DFT results

Compound; Symmetry; Case; Functional; Result
Y₂TeH₄; R3̄m, no. 166; using the La₂TeH₄ cell parameters; HSE06 hybrid DFT; calculated Eg^dir 2.262 eV
LaAuPd₂ intermetallic; R3m, no. 160; -; DFT (PBEsol); "average DOS within approximately ±0.2 eV of the Fermi level 0.514 states/eV per atom; ⟨vF⟩ 4.721 10⁵ m/s; isotropic shear modulus μ (Hill approximation) 22.17 GPa; isotropic Young's modulus in the Voigt–Reuss–Hill (VRH) scheme 61.69 GPa; c11 166.1 GPa; c12 88.48 GPa"